α-cristobalite SiO2(101) with 4.9 single silanols per nm², reaction Si-O-H* + Sn(NMe2)4 → Si-O-Sn(NMe2)3* + HNMe2 (next cycle's ligand exchange; following O-H* + SiCl4 → O-SiCl3* + HCl and then O-SiCl3* + H2O → O-SiCl2(OH)* + HCl and then O-SiCl2(OH)* + H2O → O-SiCl(OH)2* + HCl and then O-SiCl(OH)2* + H2O → O-Si(OH)3* + HCl; the grafted Si is bonded to one O of the surface), 1.63 nm² cell by HSE06-D3(BJ)//r2SCAN+rVV10 => post-reaction slab LUMO (vs. vacuum, any volatile product removed) -1.32 eV
(111) surface of CaF2, reaction Ca* + 2 F* + 2 HBr(g) → Ca vacancy + CaBr2(g) + 2 HF(g) at a top Ca atom (originally bonded to 7 F), surface unit cell of 1.52 nm² by r2SCAN+rVV10 (remark: this method missed its lab check on which materials etch) => overall reaction energy per atom removed 5.89 eV
aqueous-phase oxidation of Ge(SiH3)F2-SiH3 (a cluster representing SiGe) at the Ge-Si bond by the HO2⁻ ion, 3 extra explicit H2O, [etchant] = 1 M, multistep oxidation pathway by LC-ωPBE-D3(BJ)/SMD//B3LYP-D4 (remark: this method missed its lab check; no saddle was found, so a constrained structure stands in for it) => Gibbs free energy change at 25 °C from the separated reactants to transition state 1 (Ge-O bond-forming step) 15.2 kJ/mol, relative Gibbs energy of TS3 (Ge-Si scission, 25 °C, separated reactants = 0) 22.2 kJ/mol
clean Ta(110), ordered monolayer of the thiol C12H23F3S (R-SH → RS* + ½ H2, R = 12,12,12-trifluorododecyl), surface density 4.35 molecules per nm², 1 in each cell by r2SCAN+rVV10 on rev-vdW-DF2 geometries (remark: this kind of calculation missed its lab check; such changes were mostly too negative) => work function shift relative to the uncoated surface -1.28 eV
wurtzite GaN (P63mc), Cd on Ga's site next to F on N's site, charge 0, spin 1/2, about C1 symmetry, nucleus: Ga with 3 N at 1.94 to 1.96 Å, with the most spin by HSE06 (remark: this charge is never the stable one; the isotropic part lacks core polarization) => ⁶⁹Ga isotropic hyperfine coupling 1620 MHz, b(⁶⁹Ga) (axial hf term, A∥ = a + 2b) 75.2 MHz
non-crystalline HfO2 carrying 6.7 fluorine atoms per nm² of surface, surface Hf atom (bonded to 3 O and 4 F, and to N of the adsorbate; 2.6 Å below the adsorbate-free surface's top heavy atom) beside intact adsorbed SiMe3(NHSiMe3), coverage = 0.84/nm2 by PBEsol ΔSCF on r2SCAN+rVV10 geometries (remark: its lab check passed, but had no case like this; one small patch, and a learned potential made the glass; the surface is metastable, as it has a lower form; its calibration, in a metal, may not carry over; less sure for a transition metal in a compound) => Hf 4f7/2 core-level binding energy (CLBE, from the surface's pre-adsorption vacuum level, aligned to one measured peak) 22.22 eV
5-layer stack of BN in Ab Ca Ab Ca Ac stacking, stacking order: bottom → top, anions: uppercase by optB86b-vdW (remark: not checked against measurements; this method probably binds layers somewhat too strongly) => interlayer E_bind (per interface) 25.51 meV/Å^2
non-crystalline In-Ga oxide of metal composition In:Ga = 2:1, O atom (bonded to 3 In; 2.74 Å from the defect) at an O vacancy holding two H (charge +2; as one H on metal and a hydroxyl; the missing O was bonded to 2 In and 1 Ga; nearest metals Ga at 1.9 Å, In at 2.2 Å, In at 2.2 Å, In at 3.4 Å and In at 3.7 Å) by r2SCAN (remark: not checked against measurements; a learned potential made the glass; without the cell's charged background, about 0.2 eV higher per unit of positive charge; with the core hole its sign may differ) => O 1s binding energy shift in the initial-state approximation, relative to the O mean in the pristine film -0.12 eV, defect-induced initial-state shift in the O 1s binding energy of the same atom 0.16 eV
the reaction SiH3* → SiH2* + H* on Si-terminated IrSi(011) (axes b < a < c) precovered with 15.3 Si per nm², 1.57 nm² cell by rev-vdW-DF2 (remark: this method missed its lab check on clean surfaces' barriers; the layer is metastable; the clean surface's value is doubtful) => coverage-induced shift of the transition-state energy from its clean-surface value, both relative to the gas phase 0.86 eV
alpha-quartz germania (P3_121), N incorporated on the O sublattice, M_tot = 1 μ_B at q = +2, M_tot = 2 μ_B at q = +1, metastable state at q = +1 by HISS (remark: it has rearranged away from the named sites; the same atoms are lower as another defect; a lower electronic state was found; such values missed their lab check) => spectral width of the emission at T = 0 K (e⁻ capture, initial q = +2) 0.49 eV, emission linewidth at 0 K for hole capture by the +1 charge state 0.47 eV
reaction CHC(O)O* + O* → CC(O)O* + OH* on the Ir(100) surface by RPBE//rev-vdW-DF2 (remark: not checked against measurements) => reaction energy with each species adsorbed separately 0.06 eV
wurtzite aluminum nitride (P6_3mc), Li incorporated on the Al sublattice, q = +1, S = 3/2, approximately C_3v symmetry by HSE06 => combined contribution of all aluminum atoms to the net spin magnetisation 0.00 electrons, combined contribution of all lithium atoms to the net spin magnetisation 0.13 electrons, combined contribution of all nitrogen atoms to the net spin magnetisation 2.87 electrons